Computed values

HfO2:Al (Pca2₁, 6.25% cation-site substitution, 1.56% of O sites vacant for charge balance), Hf30Al2O63 SQS (one configuration), (001) film strained biaxially by 0%, collective polarization reversal, anions crossing the cation planes, Pbcm-mediated | r²SCAN (remark: not checked against measurements) | barrier height for polarization switching 174.5 meV per formula unit | energy of the polarization-reversed state with respect to the starting state, for a fixed dopant arrangement 13.8 meV per formula unit | spontaneous polarization Ps (half the switched charge along c) 74.0 μC/cm²
quartz (silica) (P3221), Al_{Si}-V_{O}, q = +1, point group C1 | RPBE at r2SCAN's lattice | ⟨d(Al–O)⟩ over 3 O neighbors of the defect Al 1.691 angstrom
hexagonal lanthanum oxide, V_{O}-V_{O}, charge +1, spin 1/2, on the O site with 6 La at a mean 2.73 Å and the O site with 4 La at a mean 2.39 Å, about Cs symmetry, nucleus: O with 6 La at 2.55 to 2.80 Å, 6.18 Å from the atom with the most spin, mean of 2 alike | HSE | ¹⁷O principal hyperfine coupling constant (smallest in magnitude) -4.07 MHz | ¹⁷O A-tensor eigenvalue of intermediate magnitude -4.14 MHz | oxygen-17 hyperfine interaction tensor eigenvalue farthest from zero -6.22 MHz | core-polarisation term of the isotropic ¹⁷O HFCC 0.44 MHz
low-density a-InGaZnO4 (ρ = 5.24 g/cm³), 10 non-hydroxyl O atoms (those within 4 Å of the defect) at interstitial H (charge -1; as a hydroxyl; nearest metals Ga at 2.4 Å, Zn at 2.5 Å, Ga at 2.6 Å, Zn at 2.6 Å and Zn at 3.0 Å) | r²SCAN (remark: not checked against measurements; a learned potential made the glass; metals trap two of the electrons, and in HSE06 such forms are almost never as stable as charge +1; includes a lasting rearrangement of the glass; without the cell's charged background, about 0.2 eV higher per unit of positive charge) | initial-state ⟨EB(defect) − EB(no defect)⟩ for the O 1s level of the same atoms 0.06 eV